[MACE-MPA-0 (machine-learned potential)] YCoSi in P4/nmm, No. 129, Ti replacing Y (TiY), 1/8 substitution: substitutional energy = 0.6 eV
[DFT (LDA)] Zr2Ni2Ag(100) in P4/mbm, No. 127, 10.5 Å thin film: calculated VBM–CBM gap = 0.0 eV
[DFT (LDA)] ScZr2Zn5(100) in I4/mmm, No. 139, 11.1 Å thin film: work function Φ = 3.7 eV
[DFT-PBEsol] V2ZnN in R-3m, No. 166: bulk modulus = 184 GPa
[HISS] Ba2Sr3Ca in Amm2: calculated VBM–CBM gap = 0.0 eV
[DFT-PBEsol] AgPbSeF(100) in P4/nmm, No. 129, 12.3 Å thin film: specific surface energy = 0.4 J/m^2
[hybrid DFT (HSE06)] TaMoN in P4/nmm, Sb substituting for Ta, 1 in 8: substitutional energy = 5.4 eV
[rev-vdW-DF2] Rb2ZrCl4Br2(010) in C2/m, No. 12, 10.9 Å thin film: electron affinity (EA) = 3.8 eV
[evGW0@r²SCAN] CdInGaSiAs4 in I-4, No. 82: calculated VBM–CBM gap = 1.2 eV
[DFT (r2SCAN)] CaMg2AsSb in P3m1, No. 156: a = 4.506 Å, c = 7.348 Å
[optB88-vdW] Zr4P3S in R-3m, No. 166, Ta replacing Zr (TaZr) (next to 6 P), 1/16 substitution (remark: doubtful: the cells may differ in a second way, such as a distortion that only some of them made, so their differences needn't come from the stated change): N(E) within ~0.4 eV of E_F = 0.444 states/eV per atom
[DFT (r2SCAN)] CaPtAl3 in Fmm2, No. 42: N(E) within ~0.4 eV of E_F = 0.412 states/eV per atom, Voigt–Reuss–Hill shear modulus = 35.82 GPa, VRH Young's modulus = 94.29 GPa, ν_H = 0.316, polycrystalline longitudinal elastic wave velocity v_l = 4.992 km/s, v_t (polycrystal) = 2.588 km/s
[hybrid DFT (HSE06)] Ti3Sb in I4/mcm, (101) surface, 7.0 Å film (remark: doubtful: it includes the strain energy of another functional's geometry): specific surface energy = 1.6 J/m^2
[DFT (r2SCAN)] Fe6Co6NiPt in Amm2, No. 38: crystal density = 9.588 g/cm³, mean nearest-neighbour distance = 2.495 Å, a = 3.573 Å, cell parameter along the b axis = 3.578 Å, c = 25.54 Å, mean interatomic distance between nickel and its 12 nearest neighbouring atoms = 2.583 Å
[HISS] Na3TaS4(100) in I-42m, No. 121, 12.3 Å thin film: ionization energy = 6.3 eV
[r²SCAN+D3(BJ)] Y2RhSi2 in C2/m, (010) surface, 8.3 Å film: work function Φ = 3.8 eV